According to rev-vdW-DF2//r²SCAN+rVV10, the etch step (*O)3HfF + HCl(g) → (*O)2HfClF···*OH (HCl adding across the Hf-O back bond; Hf in place of the reacting Si atom) on single-silanol-terminated (101) surface of α-cristobalite SiO2 with a hydroxyl density of 4.9 nm⁻² (1.63 nm² surface cell) (remark: r2SCAN+rVV10 missed its lab check on barriers) has a transition-state energy (relative to the separated reactants) of -0.20 eV and a reverse barrier of 0.39 eV.
At the rev-vdW-DF2//r²SCAN+rVV10 level, the reaction [C3H9O3Si]* + HfCl4 → Cl* + [C3H9O3Si]HfCl3* at a full inhibitor layer of trimethoxy(phenyl)silane (bound by SiPh(OMe)3 → SiC9H13O3* + ½ H2; 1.3 per nm²) on bare W(110) slab (1.48 nm² supercell) (remark: not checked against measurements; a lower path may exist; the top may be a constrained point on the way into the layer) shows a transition-state energy (relative to the separated reactants) of -0.75 eV.
At the rev-vdW-DF2//r²SCAN+rVV10 level, the reaction O-[C4H12NSi]* + MoO2Cl2 → O-MoOCl2(O[C4H12NSi])* at a full inhibitor layer of bis(dimethylamino)dimethylsilane (bound by SiMe2(NMe2)2 + H* → SiC4H12N* + C2H7N; 2.3 per nm²), less one molecule per cell, on hydroxylated monoclinic ZrO2(-111), with 4.5 bridging OH per nm² (1.33 nm² cell) (remark: not checked against measurements) shows a transition-state energy (relative to the separated reactants) of 0.68 eV and an activation barrier (from the adsorbed state) of 3.03 eV.
At the r²SCAN+rVV10 level, the reaction O-[C3H9Si]* + WCl5 → O-WCl4* + [C3H9Si]Cl at a full inhibitor layer of (dimethylamino)trimethylsilane (bound by SiMe3(NMe2) + H* → SiC3H9* + C2H7N; 2.7 per nm²), less one molecule per cell, on OH-terminated amorphous Al2O3 (7.2 OH nm⁻²) (1.11 nm² supercell) (remark: not checked against measurements; one patch of a glass that a learned potential made; the slab has a lower form) shows a transition-state energy (relative to the separated reactants) of 0.01 eV, an activation barrier (from the adsorbed state) of 1.61 eV, a reaction energy (from the separated reactants to the adsorbed products) of -1.65 eV and a reaction energy (from the separated reactants to the separated products) of -1.22 eV.
At the HSE06-D3(BJ)//r²SCAN+rVV10 level, the reaction [CO2]H* + RuO4 → [CO2]ORuO2(OH)* at a full inhibitor layer of HCOOH (bound by HCOOH + NH2* → CHO2* + NH3; 4.3 per nm²) on amorphous Si3N4 with 4.3 NH2 and 4.3 NH per 100 Å² of surface (1.16 nm² supercell) (remark: not checked against measurements; its edge-sharing tetrahedra may be unusually reactive; one patch of a glass that a learned potential made; the slab has a lower form) shows a transition-state energy (relative to the separated reactants) of 0.30 eV, an activation barrier (from the adsorbed state) of 0.81 eV and a reaction energy (from the separated reactants to the adsorbed products) of -2.86 eV.
According to r²SCAN+rVV10, the reaction B-O + H2O → B-OH + H-O of one molecule with one B-O bond in borosilicate glass with four B to 15 Si (modelled as Si30B8O72) (at one 1.36 Å bond picked for a low transition state, with the attacked B bonded to 3 O, and the leaving O to 1 B and 1 Si at an angle of 141° to the bond) (remark: barely checked against measurements; the glass is a bond-switching model; probably about 0.2 eV too low, to judge by coupled cluster on molecules) has a transition-state energy (relative to the free gas and the empty glass) of 0.29 eV and an activation barrier (from the molecule's lowest state beside the bond) of 0.87 eV.
According to rev-vdW-DF2//r²SCAN+rVV10, the reaction Hf(NMe2)4 → C8H23HfN4* + H* (by C-H scission; Hf(NMe2)4 = tetrakis(dimethylamido)hafnium) at a full inhibitor layer of bis(dimethylamino)dimethylsilane (bound by SiMe2(NMe2)2 → SiC6H17N2* + ½ H2; 1.9 per nm²) on bare Ru(0001) slab (1.57 nm² supercell) (remark: not checked against measurements; the inhibitors move aside, over an unknown barrier) has a transition-state energy (relative to the separated reactants) of 0.81 eV, an activation barrier (from the adsorbed state) of 1.39 eV, a shift of the transition-state energy by the inhibitor (inhibited less uninhibited surface, each at its best site) of 3.64 eV and a reaction energy (from the separated reactants to the adsorbed products) of 0.16 eV.
At the r²SCAN on r²SCAN+rVV10 geometries level, the reaction Si-H + NH3 → Si-NH2 + H2 of one molecule with one Si-H bond in a-SiCN:H with 39 at.% H (modeled as Si36N22C28H54) (at one 1.49 Å bond picked for a low product, with the attacked Si bonded to 1 H, 2 N and 1 C, and the leaving H to 1 Si) (remark: barely checked against measurements; the glass is a bond-switching model; other bonds change too; probably about 0.2 eV too low, to judge by coupled cluster on molecules) shows a transition-state energy (relative to the free gas and the empty glass) of 1.40 eV and an activation barrier (from the molecule's lowest state beside the bond) of 1.45 eV.
According to HSE06-D3(BJ)//r²SCAN+rVV10, the reaction [C5H5N]H* + HfCl4 → [C5H5N]HfCl3* + HCl at a full inhibitor layer of pyridine (bound by pyridine + H* → C5H6N*; 1.4 per nm²), less one molecule per cell, on OH-terminated amorphous TiO2 (4.1 OH nm⁻²) (1.46 nm² supercell) (remark: not checked against measurements; one patch of a glass that a learned potential made) has a transition-state energy (relative to the separated reactants) of 0.38 eV, an activation barrier (from the adsorbed state) of 3.05 eV and a reaction energy (from the separated reactants to the separated products) of -0.36 eV.
At the ωB97M-V//r²SCAN+rVV10 level, the reaction O-H* + HfCp(NMe2)3 → O-Hf(C5H5)(NMe2)2* + HNMe2 (HfCp(NMe2)3 = (cyclopentadienyl)tris(dimethylamido)hafnium) at a full inhibitor layer of bis(dimethylamino)dimethylsilane (bound by SiMe2(NMe2)2 + H* → SiC4H12N* + C2H7N; 1.7 per nm²) on OH-terminated amorphous HfO2 (6.7 OH nm⁻²) (1.19 nm² supercell) (remark: not checked against measurements; one patch of a glass that a learned potential made) shows a transition-state energy (relative to the separated reactants) of 0.78 eV, an activation barrier (from the adsorbed state) of 1.71 eV and a shift of the transition-state energy by the inhibitor (inhibited less uninhibited surface, each at its best site) of 2.59 eV.
According to r²SCAN+rVV10, the reaction GaCl3 → GaCl2* + Cl* at a full inhibitor layer of aniline (bound by aniline → C6H6N* + ½ H2; 2.6 per nm²), less one molecule per cell, on bare Mo(110) slab (1.54 nm² supercell) (remark: not checked against measurements; the top may be a constrained point on the way into the layer) has a transition-state energy (relative to the separated reactants) of -0.69 eV.
According to r²SCAN on r²SCAN+rVV10 geometries, the reaction Si-N + HF → Si-F + H-N of one molecule with one Si-N bond in a-SiCN:H with 21 at.% H (modeled as Si46N32C26H28) (minimum over the sampled bonds of this type) (remark: barely checked against measurements; the glass is a bond-switching model; this glass's gap and easiest reactions may be those of defects; probably about 0.2 eV too low, to judge by coupled cluster on molecules) has a transition-state energy (relative to the free gas and the empty glass) of -0.10 eV.
At the optB88-vdW//r²SCAN+rVV10 level, the reaction [C4H10N]* + HfCl4 → Cl* + [C4H10N]HfCl3 at a full inhibitor layer of butylamine (bound by BuNH2 → C4H10N* + ½ H2; 6.1 per nm²), less one molecule per cell, on bare Cu(111) (1.48 nm² cell) (remark: not checked against measurements; the top may be a constrained point on the way into the layer) shows a transition-state energy (relative to the separated reactants) of 0.42 eV.
According to r²SCAN on r²SCAN+rVV10 geometries, the reaction B-N + H2 → B-H + H-N of one molecule with one B-N bond in amorphous sp²-bonded BN (at one 1.44 Å bond picked as typical, with the attacked B bonded to 3 N, and the leaving N to 3 B at angles of 110° and 119° to the bond) (remark: barely checked against measurements; the glass is a bond-switching model; other bonds change too; probably about 0.2 eV too low, to judge by coupled cluster on molecules) has a transition-state energy (relative to the free gas and the empty glass) of 2.05 eV and an activation barrier (from the molecule's lowest state beside the bond) of 2.00 eV.
According to PBE0-D3(BJ) on r²SCAN+rVV10 geometries, the reaction Si-O + H2O → Si-OH + H-O of one molecule with one Si-O bond in carbon-doped oxide (SiCOH) with two CH3 for every three Si (amorphous Si27C18O45H54 model) (one bond chosen as representative, 1.63 Å long, coordination 3 O + 1 C at the attacked Si and 2 Si at the leaving O, angle at that O 145°) (remark: barely checked against measurements; the glass is a bond-switching model; probably about 0.2 eV too low, to judge by coupled cluster on molecules) has a transition-state energy (relative to the free gas and the empty glass) of 1.47 eV and an activation barrier (from the molecule's lowest state beside the bond) of 1.87 eV.
At the ωB97M-V//r²SCAN+rVV10 level, the reaction O-H* + HfCl4 → O-HfCl3* + HCl at a full inhibitor layer of acetic acid (bound by AcOH + OH* → C2H3O2* + H2O; 4.1 per nm²), less one molecule per cell, on amorphous MoO3 slab with a surface OH density of 4.1 per nm², modeling the native oxide on molybdenum (1.46 nm² supercell) (remark: not checked against measurements; a structure isn't fully relaxed; from a constrained structure, not a true saddle; one patch of a glass that a learned potential made; the reference layer relaxed to a lower form; the true top may be higher) shows a transition-state energy (relative to the separated reactants) of -0.68 eV, an activation barrier (from the adsorbed state) of 0.49 eV and a shift of the transition-state energy by the inhibitor (inhibited less uninhibited surface, each at its best site) of -0.24 eV.
According to rev-vdW-DF2 on r²SCAN+rVV10 geometries, the reaction Si-C + H2O → Si-OH + H-C of one molecule with one Si-C bond in amorphous SiBCN containing 8 atomic percent hydrogen (modeled as Si28B24N54C8H10) (single site chosen for a low-energy transition state: bond length 1.93 Å, Si under attack with 3 N and 1 C neighbors, departing C with 2 B and 2 Si neighbors and angles to the bond of 95°, 112° and 129°) (remark: barely checked against measurements; the glass is a bond-switching model; other bonds change too; this glass's gap and easiest reactions may be those of defects; probably about 0.2 eV too low, to judge by coupled cluster on molecules; a higher saddle may lie on the way) has a transition-state energy (relative to the free gas and the empty glass) of -0.12 eV and an activation barrier (from the molecule's lowest state beside the bond) of 0.51 eV.
At the r²SCAN+rVV10 level, the reaction Si-F + H2 → Si-H + HF of one molecule with one Si-F bond in fluorosilicate glass (SiOF) with 7% F (modelled as Si36F8O68) (at one 1.58 Å bond picked for a low product, with the attacked Si bonded to 1 F and 3 O, and the leaving F to 1 Si) (remark: barely checked against measurements; the glass is a bond-switching model; probably about 0.2 eV too low, to judge by coupled cluster on molecules) shows a transition-state energy (relative to the free gas and the empty glass) of 2.80 eV and an activation barrier (from the molecule's lowest state beside the bond) of 2.73 eV.
At the r²SCAN+rVV10 level, the reaction Si-OH + NH3 → Si-NH2 + H2O of one molecule with one Si-OH bond in amorphous SiO2 with one OH group to six Si (modelled as Si36O75H6) (at one 1.61 Å bond picked as typical, with the attacked Si bonded to 4 O, and the leaving O to 1 H and 1 Si at an angle of 125° to the bond) (remark: barely checked against measurements; the glass is a bond-switching model; probably about 0.2 eV too low, to judge by coupled cluster on molecules) shows a transition-state energy (relative to the free gas and the empty glass) of 1.23 eV and an activation barrier (from the molecule's lowest state beside the bond) of 1.41 eV.
According to r²SCAN+rVV10, the reaction [C4H9S]* + RuO4 → [C4H9S]ORuO3* at a full inhibitor layer of butanethiol (bound by BuSH → C4H9S* + ½ H2; 5.6 per nm²) on clean (100)-oriented TiN surface (1.78 nm² supercell) (remark: not checked against measurements; the reference layer relaxed to a lower form; the top may be a constrained point on the way into the layer) has a transition-state energy (relative to the separated reactants) of 0.54 eV.
According to HSE06-D3(BJ)//r²SCAN+rVV10, the reaction O-H* + Hf(NMe2)4 → O-Hf(NMe2)3* + HNMe2 (Hf(NMe2)4 = tetrakis(dimethylamido)hafnium) at a full inhibitor layer of butanethiol (bound by BuSH + OH* → C4H9S* + H2O; 5.2 per nm²), less one molecule per cell, on amorphous InGaZnO4 with 6.9 OH per nm² (1.16 nm² cell) (remark: not checked against measurements; a surface atom is drawn up, over an unknown barrier; an unconfirmed saddle; one patch of a glass that a learned potential made; the slab has a lower form) has a transition-state energy (relative to the separated reactants) of 0.99 eV, an activation barrier (from the adsorbed state) of 1.62 eV and a shift of the transition-state energy by the inhibitor (inhibited less uninhibited surface, each at its best site) of 2.95 eV.
According to HSE06-D3(BJ)//r²SCAN+rVV10, the reaction Cl* + Si2H6 → H* + SiH2(SiH3)Cl on Si(100)-(2×1):Cl with one Cl per dimer atom (1.18 nm² supercell) (remark: r2SCAN+rVV10 missed its lab check on barriers) has a transition-state energy (relative to the separated reactants) of 1.23 eV.
According to rev-vdW-DF2//r²SCAN+rVV10, the reaction O-[C5H13O2Si]* + HfCl4 → O-HfCl3* + [C5H13O2Si]Cl at a full inhibitor layer of trimethoxy(propyl)silane (bound by Si(nPr)(OMe)3 + H* → SiC5H13O2* + CH4O; 1.6 per nm²), less one molecule per cell, on amorphous Ta2O5 with 4.7 OH per nm² (1.27 nm² cell) (remark: not checked against measurements; one patch of a glass that a learned potential made; the slab has a lower form) has a transition-state energy (relative to the separated reactants) of 0.93 eV, an activation barrier (from the adsorbed state) of 2.46 eV, a reaction energy (from the separated reactants to the adsorbed products) of -0.74 eV and a reaction energy (from the separated reactants to the separated products) of 0.12 eV.
At the r²SCAN on r²SCAN+rVV10 geometries level, the reaction Si-O + HF → Si-F + H-O of one molecule with one Si-O bond in OSG (SiCOH) with one methyl group per three Si atoms (modeled as Si30C10O55H30) (minimum over the sampled bonds of this type) (remark: barely checked against measurements; the glass is a bond-switching model; probably about 0.2 eV too low, to judge by coupled cluster on molecules) shows a transition-state energy (relative to the free gas and the empty glass) of 0.64 eV.
At the r²SCAN on r²SCAN+rVV10 geometries level, the reaction Si-O + H2O → Si-OH + H-O of one molecule with one Si-O bond in Na2Si2O5 glass (local environment of one typical 1.58 Å bond: 4 O around the attacked Si, 1 Si and 3 Na around the departing O, with angles of 92°, 108° and 132° to the bond at the latter) (remark: barely checked against measurements; a learned potential made the glass; other bonds change too; probably about 0.2 eV too low, to judge by coupled cluster on molecules; the search is unsure in glasses with a metal; the attacked bond doesn't fully break) shows a transition-state energy (relative to the free gas and the empty glass) of 1.19 eV.